Computed values

TaNbAgNi [P4mm, no. 99]
functional: OFR2
ΔH_f: 0.08 eV atom⁻¹

Pt2AlGaGe2 [P-4m2]
functional: AM05
remark: doubtful
density of electronic states g(E) within roughly 0.4 eV on either side of the Fermi level: 0.348 states/eV per atom

CoPt₃ [Pm3̄m, no. 221]
functional: PBEsol
density of electronic states g(E) within roughly 0.2 eV on either side of the Fermi level: 1.334 states/eV per atom
average electron speed at the Fermi level: 3.169 10⁵ m/s
spin polarisation of the electronic states near the Fermi level: -44.37 %
maximum site-projected spin moment: 1.905 μ_B
observed: ordered moment 1.64 μB (Cu3Au type, for Co, atomically ordered)

InGa₅P₃Sb₃ [P3m1, no. 156]
functional: PET-OMat-S (machine-learned potential)
cell volume per atom: 26.2 A^3/atom

ZrAgIn [F4̄3m, no. 216]
functional: HSE06
remark: doubtful: the gap is so narrow that the bands may be crossed or inverted
theoretical band gap E_g: 0.12 eV

Ag₂CdSnTe₄ [I4̄2m, no. 121]
functional: PBEsol+D3(BJ)
cell volume per atom: 31.6 A^3/atom

Zr3Ga5 [Pmmm]
functional: HSE06
theoretical band gap E_g: 0.00 eV

IrNi₂InB [P4/mmm, no. 123]
functional: HSE06
theoretical band gap E_g: 0.00 eV

MnBeZn₂O₄ [I4̄2m, no. 121]
functional: SevenNet-l3i5 (machine-learned potential)
incompressibility: 134 GPa

Au₅Ag [Cmmm, no. 65]
functional: PET-OMAD-S (machine-learned potential)
cell volume per atom: 16.9 A^3/atom

MgFeNi₂C [P4/mmm, no. 123], uniaxially strained by -1.5% along [100]
functional: PBEsol
theoretical band gap E_g: 0.00 eV

NiAg₃In₂ [P3̄m1, no. 164]
functional: PET-OMat-S (machine-learned potential)
cell volume per atom: 17.9 A^3/atom